Computed values

r2SCAN+rVV10 run on free-standing (001) slab of tetragonal (P42/nmc) HfO2 with 6 cation layers, indexed with a = 3.6 Å, b = 3.6 Å, c = 5.2 Å, clean slab biaxially strained by +1.5% (remark: not checked against measurements; it may have no barrier to the lower form; only metastable) finished: layer-averaged bond length for cation layer 1 (layer 1 outermost, both faces averaged) = 2.035 angstrom, layer-averaged bond length for cation layer 2 (layer 1 outermost, both faces averaged) = 2.097 angstrom, layer-averaged bond length for cation layer 3 (layer 1 outermost, both faces averaged) = 2.120 angstrom